Calculated properties

With DFT-r2SCAN, we obtain for a (001)-oriented surface of CuMnSrGe2 [No. 119] (terminated by half a layer of Sr over Ge) a tensile surface stress averaged over directions of 0.5 N/m. Calculations on O vacancy in Mg5CdO6 [C2/m] (site 8j at 0.24 0.18 0.24) with r²SCAN with HSE06 band edges (remark: further charges may be stable) yield an emission width at 300 K (electron capture at charge +2) of 0.67 eV. Calculations on a (110)-oriented surface of InPt2U2 [No. 127] (terminated by half a layer of In over U) with DFT-r2SCAN yield a tensile surface stress averaged over directions of 0.8 N/m. With RPA+ on r²SCAN's orbitals, we obtain for C_{i} diffusion in zircon-type HfSiO4 (q = -2) (remark: this method missed its lab check) a migration barrier (along [1 0 0]) of 1.10 eV. With DFT-HSE06, we obtain for the (Si_{Hf} + In_{Hf}) complex in baddeleyite-type HfO2 (remark: some electrons of In_Hf–Si_Hf(-2) may be the host's own) a binding energy (positive if they attract) (In_Hf(-1) + Si_Hf(-1) → In_Hf–Si_Hf(-2)) of 0.15 eV. Calculations on a (11-20)-oriented surface of Ta3TiO6 [No. 148] (terminated by O over O (out of TaO2), TaO (out of TaO2) and TaO, from the bulk band edges) with DFT-HSE06 yield an ionization potential of 5.5 eV. With r²SCAN+rVV10 with HSE06 band edges, we obtain for Sr_{Ca} in ordered Sr0.25Ca0.75Te [No. 65] (4f site at (0.25, 0.25, 0.5), at the chemical potential limit giving the lowest defect formation energy) a formation energy with Fermi level in mid gap of 0.03 eV. With DD-RSH-CAM, we obtain for W_{Nb} in cation-ordered rocksalt NbLi3O4 a zero phonon line (hole capture at charge 0) of 5.08 eV, a relaxation energy (hole capture at charge 0) of 1.32 eV, a mean phonon energy (hole capture at charge 0) of 87 meV, a lower bound on the Huang Rhys factor (hole capture at charge 0) of 15.3, a classical barrier to nonradiative capture (hole capture at charge 0) of 2.66 eV and an emission peak if radiative (hole capture at charge 0) of 3.76 eV. Calculations on PuHF5 [No. 15] with r²SCAN+rVV10 yield an energy above hull of 145 meV/atom, a cohesive energy of 4.62 eV/atom, a density of 5.83 g/cm³ and a formation energy with spin-orbit coupling of -3.147 eV/atom. Calculations on the (Hf_{Ge} + F_{O}) complex in hexagonal GeO2 with DFT-r2SCAN (remark: F_O–Hf_Ge(-1) has rearranged away from the named sites) yield a transition level above valence band (+1/-1) of 3.32 eV. With r²SCAN with HSE06 band edges, we obtain for IrPS [No. 198] a p type limit above valence band of 0.28 eV and a n type limit below conduction band of -0.09 eV. With r²SCAN+rVV10 with HSE06 band edges, we obtain for V_{Tm} in ZnTmCsTe3 [No. 63] (remark: further charges may be stable; 4f levels left out) a transition level above valence band (+1/-1) of 0.52 eV, a transition level below conduction band (+1/-1) of 1.57 eV, a transition level above valence band (-2/-3) of 1.16 eV and a transition level below conduction band (-2/-3) of 0.93 eV. Calculations on Ga_{Ti} in baddeleyite-type TiO2 with r²SCAN with HSE06 band edges yield a unpaired electrons (charge +1) of 0.00, a unpaired electrons (charge 0) of 1 and a unpaired electrons (charge -1) of 0.00. With r²SCAN with HSE06 band edges, we obtain for V_{Se} in AlZnAsSe [No. 160] (remark: further charges may be stable) an emission width at 300 K (electron capture at charge +2) of 0.44 eV. With r²SCAN with HSE06 band edges, we obtain for Zn_{Ga} in stannite GaZn2CuSe4 [No. 121] (under the most favorable growth conditions for the defect) a formation energy with Fermi level at valence band top (charge 0) of 0.91 eV and a formation energy with Fermi level at valence band top (charge -1) of 0.97 eV. With r²SCAN with HSE06 band edges, we obtain for V_{O} in Na2RbBO3 [No. 59] (Wyckoff 4f, x = 0.54, y = 0.25, z = 0.66) (remark: further charges may be stable) an emission width at 300 K (hole capture at charge 0) of 0.80 eV.